When an In atom (in C2H6In; bonded to 2 C, and to 3 W of the surface) of the adsorbed product of the step InMe3 → InMe2* + Me* on W(110)-(2×1)-O (θ = 1/2, 3-fold hollow sites) (θ = 0.88 nm⁻²) is calculated with PBEsol ΔSCF on r2SCAN+rVV10 geometries (remark: not checked against measurements; the product may have lower forms), the work-function-corrected In 3d5/2 core-level shift relative to In bonded to 3 C in gaseous InMe3 (adsorbate-free surface Φ added) is -1.34 eV.
When an In atom (in C2H6In; bonded to 2 C, and to P and In of the surface) of reacted InMe3 (split into C2H6In (on In and P) and CH3 (on P)) on InP(110) (clean surface) (θ = 0.68 nm⁻²) is calculated with r2SCAN ΔSCF on r2SCAN+rVV10 geometries (remark: not checked against measurements; other products may be lower), the In 3d5/2 chemical shift with respect to In bonded to 3 C in trimethylindium (TMI) vapor is -2.02 eV, the In 3d5/2 core-level shift, initial-state term, relative to In with 3 C neighbors in gaseous In(CH3)3 is 0.32 eV and the screening part of the In 3d5/2 shift with respect to In bonded to 3 C in gaseous trimethylindium is -2.34 eV.
When a surface In atom (bonded to 5 O; 1.3 Å below the adsorbate-free surface's top heavy atom) beside the adsorbed product of the step O-H* + ZrCp(NMe2)3 → O-Zr(C5H5)(NMe2)2* + HNMe2 on hydroxyl-terminated bixbyite In2O3(111) with 3.4 bridging OH groups per square nanometer (θ = 0.56 nm⁻²) is calculated with r2SCAN ΔSCF on r2SCAN+rVV10 geometries (remark: its lab check passed, but had no case like this; the product may have lower forms), the EB(In 3d5/2) − EB(substrate In 3d5/2) is 0.19 eV, the ΔBE_initial(In 3d5/2) vs. substrate peak is 0.26 eV and the ΔBE_final(In 3d5/2) vs. substrate peak is -0.07 eV.
We ran r2SCAN ΔSCF on r2SCAN+rVV10 geometries on an In atom (bonded to 6 O, and to O of the surface) of intact adsorbed In(acac)3 on hydroxylated α-Al2O3(0001), with 15.3 bridging OH per nm² (coverage 0.73 per nm²) (remark: not checked against measurements) and found that its core-level In 3d5/2 binding-energy shift (relative to In bonded to 6 O in gaseous In(acac)3) is -0.25 eV, its initial-state part of the In 3d5/2 shift (relative to In bonded to 6 O in gaseous In(acac)3) is 0.53 eV and its final-state (screening) part of the In 3d5/2 shift (relative to In bonded to 6 O in gaseous In(acac)3) is -0.78 eV.